Computed values

| Compound | Symmetry | Functional | Formation energy [eV atom⁻¹] |
|---|---|---|---|
| ordered RuGe0.25Si0.75 | R3 | SevenNet-l3i5 (machine-learned potential) | -0.6 |
| Hg2PI | P3m1 | PBEsol+D3(BJ) | -0.1 |
| BeMg3Hg3Te7 (beryllium magnesium mercury telluride) | R3m | SevenNet-0 (machine-learned potential) | -0.5 |
| CrW2CN2 | Amm2 | LDA | -0.7 |